According to DFT-PBEsol, a neutral vacant O site (next to 4 Cd and 2 Zn) in tetragonal CdO2Zn (P4/mmm) (32-atom supercell) has an average outward displacement of the defect's nearest neighbors of -0.055 angstrom and a largest host-atom relaxation distance of 0.150 angstrom.